Simulation summary

| Formula | Space group | Theory | Energy separation between the spin-up and spin-down valence band maxima [eV] | Absolute difference between majority- and minority-spin CBM energies [eV] |
|---|---|---|---|---|
| La₃U₂O₁₀ | P1 | r²SCAN+U | 1.22 | 0.10 |
| AmPO₄ | P2₁/c | DFT-r2SCAN | 1.89 | 2.59 |
| Li₂W(PO₄)₂ | P2₁/c | r²SCAN+U | 1.53 | 0.99 |
| EuHf(PO₄)₂ | C2/m | DFT-r2SCAN | 4.56 | 0.10 |
| K₂Cr₂NpS₆ | C2/m | DFT-r2SCAN | 0.62 | 0.91 |
| KFe4(PO4)3 | P21/c | r²SCAN+U | 0.31 | 0.17 |
| Nd₃FeO₆ | Cmc2₁ | r²SCAN+U | 0.25 | 1.22 |
| KEuMnH₆ | F4̄3m | DFT-r2SCAN | 1.56 | 0.54 |
| Rb₅GdCr₄O₁₆ | P2/m | DFT-r2SCAN | 0.00 | 0.03 |
| InGaUCl₆ | P3̄1c | r²SCAN+U | 0.50 | 0.92 |
| K(O2)4 | P1 | DFT-r2SCAN | 1.10 | 0.17 |
| C₂₂H₃₂CuF₂N₄O₆ | P1̄ | r²SCAN+rVV10 | 0.34 | 1.01 |
| AmB2O4Cl | P-1 | DFT-r2SCAN | 1.11 | 2.52 |
| IrTa(PO₄)₃ | P1 | DFT-r2SCAN | 0.23 | 2.27 |
| C14H20CoN8O8 | P-1 | r²SCAN+rVV10 | 0.25 | 0.01 |
| Na₂EuIO₆ | P2₁/c | DFT-r2SCAN | 0.43 | 2.65 |
| C₁₀H₁₆CaCuO₁₀ | P1̄ | r²SCAN+rVV10 | 0.65 | 2.12 |
| VO₂ | Pca2₁ | r²SCAN+U | 1.50 | 1.01 |
| MgTi₂(PO₄)₃ | R3̄c | r²SCAN+U | 2.75 | 1.24 |
| Cs₄Y₃NpSe₈ | R3̄m | r²SCAN+rVV10 | 1.32 | 0.10 |
| CsPuF5 | C2/c | r²SCAN+U | 1.93 | 0.99 |
| PbZnMnF₆ | P3̄1c | r²SCAN+U | 1.32 | 0.21 |
| MgNiSnO(PO₄)₂ | Pnma | r²SCAN+U | 0.64 | 0.01 |
| CuZn₂F₆ | Pnnm | r²SCAN+U | 0.39 | 1.36 |
| Li₄Ni₃SnO₈ | C2/m | r²SCAN+U | 0.88 | 1.57 |
| CsSrTiI6 | P1 | r²SCAN+U+rVV10 | 0.43 | 0.70 |
| BaGdSi₄N₇ | P6₃mc | DFT-r2SCAN | 0.08 | 0.05 |
| LaNpF₆ | Amm2 | r²SCAN+U | 4.21 | 0.01 |
| MnSb2H4F16 | P-1 | r²SCAN+U+rVV10 | 2.35 | 0.07 |
| SrYCr₂O₈ | F222 | r²SCAN+U | 2.14 | 0.17 |
| Rb7DyFe6O2(PO4)8 | P-1 | r²SCAN+U | 0.08 | 0.25 |
| C₁₀H₁₈Cu₃N₄O₁₆P₄ | P1̄ | r²SCAN+rVV10 | 0.09 | 0.27 |